Compound & Case & Theory & Remark & IAO partial charge on Zr in the ground state [e] \\
\hline
Si(001)/SiO$_2$/Hf$_{0.5}$Zr$_{0.5}$O$_2$ stack & Zr atom (bonded to 6 O at 1.95 to 2.52 Å and 1 Si at 3.26 Å; 2.0 Å from the defect's centre; 0.8 Å into the amorphous Hf0.5Zr0.5O2 from the SiO2/Hf0.5Zr0.5O2 interface nearest the channel's lower face) at an O vacancy (charge 0; 0.1 Å into the amorphous Hf0.5Zr0.5O2 from the SiO2/Hf0.5Zr0.5O2 interface nearest the channel's lower face) in a stack & HSE06 hybrid DFT & one small model of the interface & 1.58 \\